Simulation summary

crystal & symmetry & case & theory & remark & result \\
\hline
intermetallic Ag₃Sn₄ & C2/m, monoclinic & (001) facet, 16.6-Å-thick slab & HSE12s & doubtful & DOS within ~0.2 eV of EF 0.341 states/eV per atom \\
intermetallic Pd₂AgSn₂ & P3̄m1, trigonal & (101̄0) facet, 7.8-Å-thick slab & MS-B86bl & - & DOS within ~0.2 eV of EF 0.376 states/eV per atom \\
calcium gold arsenide (CaAuAs) & P31m, trigonal & neutral Ca vacancy defect (Vac_Ca), 27 atoms per supercell & r2SCAN meta-GGA & - & average displacement of first-nearest-neighbor atoms away from the defect site -0.038 Å; largest displacement magnitude among host-lattice atoms 0.218 Å \\
SrCa₂As₂P & Amm2, orthorhombic & - & DFT (PBEsol) & - & DOS within ~0.4 eV of EF 0.099 states/eV per atom; ΔH_mix relative to Ca₃As₂P (P6̄2m) and Sr₃As₂P (P6̄2m) 12.15 meV atom⁻¹ \\
intermetallic TiZn₃ & - & film, in (0001) orientation,, thickness ≈ 8 Å, Ag substituted for the outermost Zn & HISS & - & calculated energy band gap 0.00 eV \\
AgBGeO₄ & I4̄, tetragonal & - & HSE06 hybrid DFT & - & mean atomic volume 12.0 Å³/atom \\
Bi₂Sb₄Se₃Te₆ & P1, triclinic & - & rSCAN & - & calculated width of the largest electronic gap close to EF 0.293 eV; calculated energy separation between the highest filled and lowest empty states 0.293 eV \\
intermetallic GaSnBi & I4mm, tetragonal & - & MVS & - & DOS within ~0.2 eV of EF 0.491 states/eV per atom; mean Fermi speed 11.87 10⁵ m/s \\
SnGe2As4 & P-42m & Pb substituting for Sn, 1 in 4 & revPBE0 & - & calculated width of the largest electronic gap close to EF 0.997 eV; calculated energy separation between the highest filled and lowest empty states 0.997 eV \\
WMoS₂Te₂ & - & neutral S-on-Te antisite defect (S_Te) (next to 2 Mo and 1 W) in a sheet, 36 atoms per supercell & HSE06 hybrid DFT & doubtful & IP 4.78 eV \\
lithium copper titanium sulfide (Li₂Cu₂TiS₄) & I4̄2m, tetragonal & (001) facet, 11.2-Å-thick slab & r2SCAN+rVV10 & - & IP 3.82 eV \\
niobium molybdenum nitride (Nb₅MoN₆) & P3̄1m, trigonal & - & DFT-LDA & doubtful: it includes the strain energy of another functional's geometry & ΔH_mix relative to MoN (P63/mmc) and NbN (P63/mmc) -12.57 meV atom⁻¹ \\